First-principles data

Calculations on Hf2 N4 Nb1 Ti1 (#156) with DFT-PBEsol yield a bulk modulus B of 292 GPa. Calculations on Au1 Cd1 Na1 S2 Se2 Si1 (#1) (at the lattice parameters of NaAgCdSiS₂Se₂) with hybrid DFT (HSE06) yield a theoretical band gap of 2.10 eV. With PBEsol0, we obtain for Mg5 O6 Zn1 (#187) (P = 8 GPa) a theoretical band gap of 5.26 eV. Calculations on La1 N1 O1 Sr1 (#160) with hybrid DFT (HSE06) yield a theoretical Eg^dir of 2.682 eV. With rVV10, we obtain for Br1 I1 Ni1 Se6 (#1) a harmonic average of the effective mass of holes over crystal directions of 1.167 m_0, an isotropic shear modulus μ (Hill approximation) of 11.20 GPa, a Young's modulus E in the Hill approximation of 28.72 GPa, a largest normal-mode wavenumber at the simulation cell's Brillouin-zone center of 274.6 cm^-1, a NiSe₆Br₂–NiSe₆I₂ mixing energy (P-1 endmembers as reference) of 2.530 meV atom⁻¹ and a Hill-averaged Poisson ratio of 0.282. With DFT (r2SCAN), we obtain for AgAlTe2 (I-42d) a formation energy per atom of -0.44 eV atom⁻¹. With optB88-vdW, we obtain for C1 Ge4 (#160) a V/N of 19.7 Å³ per atom. Calculations on germanium diselenide (#21) with HSE06+D3(BJ) (remark: doubtful) yield a theoretical band gap of 1.07 eV. In the lab, GeSe2 (amorphous) shows an optical gap of 2.18 eV (298 K, Tauc gap). With DFT-PBEsol, we obtain for F6 Ni1 Pt1 (#148) (remark: without LO-TO splitting) a maximum zone-center phonon frequency (no LO-TO splitting) of 556 cm^-1. With DFT (r2SCAN), we obtain for IrPdNi2Si2 (P4mm) a lattice parameter along the a axis of 3.496 angstrom, a c-axis length of 6.054 angstrom, a density ρ of 10.60 g cm⁻³ and an avg. NN distance rNN of 2.325 angstrom. With r2SCAN+D3(BJ), we obtain for KRbZnSe2 (Ima2) a K₂ZnSe₂–Rb₂ZnSe₂ mixing energy (Ibam endmembers as reference) of 4.796 meV atom⁻¹. With DFT-PBEsol, we obtain for As1 B3 In2 P4 (#160) a lowest zone-center optical phonon frequency (negative if imaginary) of 26.76 cm^-1. With OFR2, we obtain for silver(II) sulfate (#2) a formation energy per atom of -0.91 eV atom⁻¹. With r2SCAN+SOC, we obtain for Co3 Ga1 Sc2 (#166) a density of states within about 0.2 eV of the Fermi energy of 1.140 states/eV per atom. Calculations on C6N6O3 (P63/m) with rVV10 yield an isotropic shear modulus μ (Hill approximation) of 5.57 GPa, a Young's modulus E in the Hill approximation of 14.70 GPa, a C11 of 24.10 GPa, a C12 of 8.70 GPa and a C13 of 8.50 GPa. With PET-OMAD-S (machine-learned potential), we obtain for Ag1 Au1 Ba2 O4 (#12) a lowest zone-center optical phonon frequency (negative if imaginary) of 31.09 cm^-1. With DFT (r2SCAN), we obtain for Bi1 K1 O6 Zr2 (#99) (at the lattice parameters of KBiTi₂O₆) a lowest zone-center optical phonon frequency (negative if imaginary) of -74.64 cm^-1. Calculations on Cs1 P1 S2 (#166) with DD-RSH-CAM yield a theoretical band gap of 1.07 eV. With AM05, we obtain for Y2C (P-3m1) (remark: doubtful: it includes the strain energy of another functional's geometry) a relative energy vs. the R-3m polymorph of 22.19 meV atom⁻¹. Calculations on MgZnGa4O8 (R3m) with PET-MAD-S 1.6 (machine-learned potential) yield an isotropic shear modulus μ (Hill approximation) of 86.97 GPa, a Young's modulus E in the Hill approximation of 225.7 GPa, a C11 of 330.6 GPa, a C12 of 132.3 GPa, a C13 of 105.4 GPa and a C33 of 324.2 GPa. Calculations on CoIrGe2 (Pmn21) (+1% uniaxial strain along [010]) with DFT-PBEsol (remark: without LO-TO splitting) yield a maximum zone-center phonon frequency (no LO-TO splitting) of 287 cm^-1. Calculations on Al1 N1 Zr2 (#166) (at the lattice parameters of Zr₂InN) with hybrid DFT (HSE06) yield a density of states within about 0.2 eV of the Fermi energy of 0.322 states/eV per atom and a Fermi-surface average of vF of 4.978 10⁵ m/s. Calculations on ZnNi2Ga (Fm-3m) with N12 (remark: without LO-TO splitting) yield a maximum zone-center phonon frequency (no LO-TO splitting) of 228 cm^-1. With PET-OMAD-S (machine-learned potential), we obtain for CaLaAsSe (R3m) a bulk modulus B of 51 GPa.